{"formula": "monoclinic Cl2 Cr1 O2", "sg": "P21, no. 4", "xc": "r2SCAN+rVV10", "convex hull distance ΔE_hull [meV atom⁻¹]": 94, "cohesive energy of the solid [eV/atom]": 3.75, "mass per unit volume [g/cc]": 2.51}